Computed values

SiH4(a) → SiH3(a) + H(a) on the Mo(110) surface with a preadsorbed silicon density of 10.7 atoms/nm², 1.12 nm² cell / harmonic transition-state theory on rev-vdW-DF2 (remark: this method missed its lab check on clean surfaces' barriers) / log10 of the forward rate constant in s⁻¹ at 200 °C 8.8 / log10 of the forward rate constant in s⁻¹ at 300 °C 9.2 / log10 of the forward rate constant in s⁻¹ at 400 °C 9.5 / lg(k_rev/s⁻¹) at 300 °C, site-normalised, unit coverages 1.9 / log10 of the fraction of gas-phase collisions with the surface that lead to reaction at 300 °C -2.4
the reaction WOF2* → WOF* + F* on W(110) / harmonic transition-state theory on RPBE//rev-vdW-DF2 / log10 of the forward rate constant in s⁻¹ at 200 °C 11.7 / log10 of the forward rate constant in s⁻¹ at 300 °C 11.9 / log10 of the forward rate constant in s⁻¹ at 400 °C 12.0 / lg(k_rev/s⁻¹) at 300 °C, site-normalised, unit coverages 9.2 / log10 of the fraction of gas-phase collisions with the surface that lead to reaction at 300 °C 0.0
Ru(acac)2 → Ru(CH3C(O)CHC(CH2)O)(acac) + H (all species adsorbed on Ru(10-11)), acac: acetylacetonate / harmonic transition-state theory on RPBE//rev-vdW-DF2 / log10 of the forward rate constant in s⁻¹ at 200 °C 8.5 / log10 of the forward rate constant in s⁻¹ at 300 °C 9.1 / log10 of the forward rate constant in s⁻¹ at 400 °C 9.5 / lg(k_rev/s⁻¹) at 300 °C, site-normalised, unit coverages 6.0
reaction Ir(EtCp)(cod)* → Ir(cod)* + (EtCp)* on Ir(111) precovered with 0.6 (EtCp) per nm², 1.61 nm² cell, cod: 1,5-cyclooctadiene / harmonic transition-state theory on optB88-vdW//rev-vdW-DF2 (remark: the same calculation in rev-vdW-DF2 missed its lab check on clean surfaces' barriers; a lower path, on which other bonds change too, may exist; the saddle is mainly another motion than the bond's breaking; may be too fast, as any rise to the separated fragments isn't counted) / log10 of the forward rate constant in s⁻¹ at 200 °C 1.1 / log10 of the forward rate constant in s⁻¹ at 300 °C 3.2 / log10 of the forward rate constant in s⁻¹ at 400 °C 4.7